First-principles data

When Cs4Cd2PbSn in Amm2 is calculated with r²SCAN, the theoretical least direct gap with spin-orbit coupling is 0.45 eV.
We ran r²SCAN+rVV10 on La6US12 in R-3 and found that its theoretical least direct gap with spin-orbit coupling is 0.79 eV.
When Rb2KSnF6 in R-3m is calculated with r²SCAN, the theoretical least direct gap with spin-orbit coupling is 2.56 eV.
When PdIrVO6 in P-31c is calculated with r²SCAN, the theoretical least direct gap with spin-orbit coupling is 0.25 eV.
When AlIrCl6 in C2 is calculated with r²SCAN+rVV10, the theoretical least direct gap with spin-orbit coupling is 2.51 eV.
We ran r²SCAN on InSnF5 in Immm and found that its theoretical least direct gap with spin-orbit coupling is 3.94 eV.
When Cs3Pb2PaS6 in C2/m is calculated with r²SCAN+rVV10, the theoretical least direct gap with spin-orbit coupling is 1.76 eV.
We ran r²SCAN+rVV10 on Tl2CeSb2Se6 in C2/m and found that its theoretical least direct gap with spin-orbit coupling is 0.57 eV.